Simulation summary

[r²SCAN+rVV10] Ba4CoCuO6 (C2/m): net magnetization = 0.17 μ_B/atom